Computed values

Br bound to the Al vacancy in cubic OsAl in #221 (Br coordination: 8 Os + 6 Al) was studied in DFT (r2SCAN) (remark: not checked against measurements; the small cell strains the interstitial, raising its energy; the lone vacancy reconstructs, with one Os atom moved from its own site to a site of Al), where its interstitial Br–vacancy binding energy without zero-point correction (positive = attractive) equals 5.90 eV and its ZPE-corrected binding energy of interstitial bromine to the vacancy (positive for attraction) equals 5.93 eV.